Simulation summary

Task: estimate the WC result for La2CuAl (space group Pmm2).
Answer: computed E_g 0.0 eV

Task: estimate the GW (G0W0 from HSE06) result for KInCl₄ (space group #82).
Answer: computed E_g 6.9 eV

Task: estimate the HSE result for Zn₅S₂Se₂Te (space group #44).
Answer: computed E_g 2.1 eV

Q: What does r²SCAN give for In₆AsPS₄ (space group #12)?
A: The computed E_g is 0.0 eV.

Q: What does rev-vdW-DF2 give for MoO₂I₂ (space group #15)?
A: The computed E_g is 0.0 eV.

Task: estimate the LDA+U result for CdTiSeO₆ (space group #149).
Answer: computed E_g 1.5 eV

Q: What does HISS give for Pd₂Si (space group #225)?
A: The computed E_g is 0.0 eV.
In the lab, Pd2Si (P-62m) shows a band gap of 0 eV (a metal, no gap).

Task: estimate the WC result for SrCaLaTaO₆ (space group #8).
Answer: computed E_g 3.6 eV

Q: What does HSE give for La₂SeO₅ (space group #39) (under 4 GPa)?
A: The computed E_g is 4.6 eV.

Q: What does HSE give for TaRuSb (space group #216) (ε_[001] = +1.2%, uniaxial)?
A: The computed E_g is 1.3 eV.

Q: What does GGA-PBEsol give for NaCa2AgBr6 (space group R3)?
A: The computed E_g is 3.1 eV.

Q: What does HSE12 give for Ti₅W₃ (space group #123)?
A: The computed E_g is 0.0 eV.